monoclinic CuF3 (copper trifluoride) (space group C2/m, no. 12) / rVV10 / largest local magnetic moment (spin contribution): 1.098 μB
monoclinic aluminum orthoniobate (space group C2/m, no. 12), iridium incorporated on the niobium sublattice, 25% Ir doping / HISS / calculated maximum gap around the Fermi energy: 2.957 eV / calculated highest occupied to lowest unoccupied eigenvalue gap: 2.957 eV / net μ_spin per cell: 2 μB
monoclinic ordered Si0.5Ge0.25Sn0.25 (space group P2/m, no. 10), antimony incorporated on the silicon sublattice (next to 1 Ge and 3 Si), 1 of 16 replaced / DFT (r2SCAN) / calculated highest occupied to lowest unoccupied eigenvalue gap: 0.000 eV
tetragonal BeAg2GeSe4 (space group I-4, no. 82), bismuth incorporated on the selenium sublattice, 1 of 16 replaced / mBEEF (remark: doubtful: it includes the strain energy of another functional's geometry) / substitution energy: 2.04 eV
orthorhombic Sc2S3 (discandium trisulfide) (space group Fddd, no. 70), nickel incorporated on the scandium sublattice (site 2 of 2), 1 of 16 replaced / hybrid DFT (HSE06) / a: 7.346 Å / b-axis length: 10.43 Å / lattice parameter c: 22.01 Å / average distance from the dopant site to its 6 nearest neighbors: 2.462 Å / relative change in volume per atom: -1.140 %
tetragonal Sr2PdAg3Zn4 (space group P-4m2, no. 115) / TM / electronic DOS in a window of about ±0.4 eV centered on the Fermi energy: 0.482 states/eV per atom
monoclinic SnPSe3 (space group P2_1/c, no. 14), silicon incorporated on the tin sublattice, 1 of 8 replaced / hybrid DFT (HSE06) / substitution energy: 1.26 eV
L12 TiPt3 (space group Pm-3m), Zr substituting for Pt, 16.7% Zr / DFT (r2SCAN) / a: 3.983 Å / average distance from the dopant site to its 12 nearest neighbors: 2.816 Å / relative change in volume per atom: 4.817 %